rev-vdW-DF2 run on Zr2TiNb6 (Fmmm) (remark: doubtful: it includes the strain energy of another functional's geometry) finished: mixing energy relative to TiNb2 and ZrNb2 in the I4/mmm structure = 13.66 meV/atom